First-principles data

Compound  Symmetry  System  Theory  Ionization potential [eV]
Rb3PtO4  I4/mmm  (001) surface  r2SCAN  2.71
AsRuTe(100) slab  P2_1/c, no. 14  -  r2SCAN  5.20